In3GaN4 (Pm), -1% biaxial strain in the (001) plane by PBE -> strain energy per atom 2.179 meV per atom, half-trace of the in-plane stress tensor (compression negative) -2.345 GPa
BaCaMn2O6 (P4/mmm) by PET-OMat-S (machine-learned potential) (remark: not the ground state) -> atomic volume 12 Å3/atom
molybdenum trichloride, freestanding sheet, under an in-plane biaxial strain of +2.4% by MACE-MPA-0 (machine-learned potential) -> strain energy per atom 2.416 meV per atom, average in-plane stress σ2D (+ tensile, − compressive) 0.423 N/m
tetragonal C2HfTa (P-4m2, #115) by r²SCAN+rVV10 -> electronic density of states near the Fermi level (within about 0.2 eV) 0.303 states/eV per atom, mean Fermi velocity ⟨vF⟩ 6.421 10⁵ m/s